DFT results

Q: What does r2SCAN+rVV10 give for the etch reaction ZrO2(s) + 4 CH3OH(g) → Zr(OCH3)4(g) + 2 H2O(g) of ZrO$_2$ (bulk) (P21/c)?
A: The total reaction energy per atom removed is 1.79 eV.

Task: estimate the rev-vdW-DF2//r2SCAN+rVV10 result for the etch reaction ScF3(s) + 3 Hacnac(g) → Sc(acnac)3(g) + 3 HF(g) (acnac = 4-iminopent-2-en-2-olate) of ScF$_3$ (bulk) (Pm-3m) (remark: only r2SCAN+rVV10 has a lab check's verdict).
Answer: total reaction energy per atom removed 3.18 eV

Q: What does r2SCAN+rVV10 give for the reaction Cd* + 2 F* + 2 CO(g) → Cd vacancy + CdF2(CO)2(g) at a top Cd atom (originally bonded to 7 F) on CdF2(111) (1.50 nm² cell) (remark: not checked against measurements)?
A: The total reaction energy per atom removed is 4.27 eV.

Task: estimate the RPBE//r2SCAN+rVV10 result for the reaction Sn* + 4 F* + 2 CH3SH(g) → Sn vacancy + SnF2(SCH3)2(g) + 2 HF(g) at a top Sn atom (originally bonded to 6 F) on SnF4(001) (1.65 nm² cell) (remark: r2SCAN+rVV10 missed its lab check on which materials etch).
Answer: total reaction energy per atom removed 1.02 eV

Q: What does RPBE//r2SCAN+rVV10 give for the reaction Al* + 3 F* + en(g) → AlF3(en)(g) (en = ethylenediamine) at the added Al atom (originally bonded to 5 F) on α-AlF$_3$(01$\bar{1}$2) plus one AlF$_3$ unit (1.92 nm² surface cell) (remark: not checked against measurements)?
A: The total reaction energy per atom removed is 0.28 eV.

Q: What does ωB97M-V//r2SCAN+rVV10 give for the etch reaction CuCl(s) + H2(g) → CuH(g) + HCl(g) of bulk CuCl (F-43m) (remark: only r2SCAN+rVV10 has a lab check's verdict)?
A: The total reaction energy per atom removed is 3.40 eV.

Task: estimate the r2SCAN+rVV10 result for the reaction Mn* + 2 Cl* + HCOOH(g) → Mn vacancy + MnCl(HCOO)(g) + HCl(g) at a top Mn atom (originally bonded to 5 Cl) on (10$\bar{1}$4) MnCl$_2$ (1.58 nm² surface cell) (remark: this method missed its lab check on which materials etch).
Answer: total reaction energy per atom removed 3.02 eV

Q: What does HSE06-D3(BJ)//r2SCAN+rVV10 give for the reaction Al* + 3 F* + NH3(g) → Al vacancy + AlF2(NH2)(g) + HF(g) at a top Al atom (originally bonded to 3 O and 3 F) on fluorinated α-Al$_2$O$_3$(0001) with 15.3×10¹⁴ F/cm² (1.37 nm² surface cell) (remark: r2SCAN+rVV10 missed its lab check on which materials etch)?
A: The total reaction energy per atom removed is 5.40 eV.

Q: What does rev-vdW-DF2//r2SCAN+rVV10 give for the etch reaction HfF4(s) + 4 iPrOH(g) → Hf(OiPr)4(g) + 4 HF(g) of HfF$_4$ (bulk) (C2/c) (remark: only r2SCAN+rVV10 has a lab check's verdict)?
A: The total reaction energy per atom removed is 3.65 eV.

Q: What does r2SCAN+rVV10 give for the reaction Zr* + 4 F* + 2 HI(g) → Zr vacancy + ZrF2I2(g) + 2 HF(g) at a top Zr atom (originally bonded to 6 F) on ZrF$_4$ (β polymorph), ($\bar{1}$11) surface (1.80 nm² surface cell) (remark: this method missed its lab check on which materials etch)?
A: The total reaction energy per atom removed is 3.35 eV.

Q: What does rev-vdW-DF2//r2SCAN+rVV10 give for the reaction Sn* + 4 F* + CH3CN(g) → Sn vacancy + SnF4(CH3CN)(g) at a top Sn atom (originally bonded to 5 O and 1 F) on fluorinated rutile SnO2(110), with 9.3 F per nm² (1.29 nm² cell) (remark: not checked against measurements; sensitive to the slab's thickness)?
A: The total reaction energy per atom removed is 3.97 eV.

Q: What does RPBE//r2SCAN+rVV10 give for the etch reaction ZnF2(s) + CH3COOH(g) → ZnF(CH3COO)(g) + HF(g) of bulk ZnF2 (P42/mnm) (remark: only r2SCAN+rVV10 has a lab check's verdict)?
A: The total reaction energy per atom removed is 1.22 eV.

Q: What does r2SCAN+rVV10 give for the etch reaction PdCl2(s) + CF3COOH(g) → PdCl(CF3COO)(g) + HCl(g) of PdCl$_2$ (bulk) (Pnnm)?
A: The total reaction energy per atom removed is 3.12 eV.

Task: estimate the rev-vdW-DF2//r2SCAN+rVV10 result for the reaction Co* + 2 Cl* + 2 Hdmae(g) → Co vacancy + Co(dmae)2(g) + 2 HCl(g) (dmae = 2-dimethylaminoethoxide) at a top Co atom (originally bonded to 5 Cl) on (10$\bar{1}$4) CoCl$_2$ (1.49 nm² surface cell) (remark: r2SCAN+rVV10 missed its lab check on which materials etch).
Answer: total reaction energy per atom removed 1.47 eV